Task: estimate the DFT-r2SCAN result for inverse Heusler Ti$_2$CoSi (using the Ti$_2$CoGa cell parameters).
Answer: lowest optical phonon at the zone centre (negative if imaginary) 190.1 cm⁻¹

Q: What does DFT-r2SCAN give for Co$_4$NiPtGa$_6$ [#139] (pressure: 10 GPa)?
A: The lowest optical phonon at the zone centre (negative if imaginary) is 79.39 cm⁻¹.